{"compound": "hexagonal GaN", "system": "B-Mn pair (B_Ga–Mn_Ga), charge -1, C1 symmetry, local vibrational mode: the 3rd highest of 7, mostly of atoms other than the defect's B, in a phonon gap", "method": "r2SCAN", "fractional contribution to the kinetic energy of the mode from one nitrogen atom located 1.58 Å from the defect boron": 0.23, "kinetic energy distribution (KED) fraction for one nitrogen atom in the vicinity of the defect": 0.18, "fractional contribution to the kinetic energy of the mode from one nitrogen atom located 1.66 Å from the defect boron": 0.15, "fractional contribution to the kinetic energy of the mode from one nitrogen atom located 1.69 Å from the defect boron": 0.12, "fractional contribution to the kinetic energy of the mode from one nitrogen atom located 1.71 Å from the defect boron": 0.08, "kinetic energy distribution (KED) fraction for one manganese atom in the vicinity of the defect": 0.03}